{"compound": "BiLuO2", "space_group": "R-3m", "method": "r2SCAN", "computed band gap with spin-orbit coupling [eV]": 0.00}
{"compound": "Ta3Sn", "space_group": "Pm-3n", "method": "r2SCAN", "computed band gap with spin-orbit coupling [eV]": 0.00, "measured": "band gap = 0 eV (A15, a metal, no gap)"}
{"compound": "Pt2Te", "space_group": "P6_3/mmc", "method": "r2SCAN", "computed band gap with spin-orbit coupling [eV]": 0.00}
{"compound": "dihafnium nitride (Hf2N)", "space_group": "P-3m1", "method": "r2SCAN", "computed band gap with spin-orbit coupling [eV]": 0.00}
{"compound": "Ag6F12Pt", "space_group": "R-3", "method": "r2SCAN", "computed band gap with spin-orbit coupling [eV]": 0.00}
{"compound": "GeTeTh", "space_group": "I4/mmm", "method": "r2SCAN+rVV10", "computed band gap with spin-orbit coupling [eV]": 0.00}
{"compound": "Hg2CdSe3", "space_group": "Cc", "method": "r2SCAN+rVV10", "computed band gap with spin-orbit coupling [eV]": 0.00}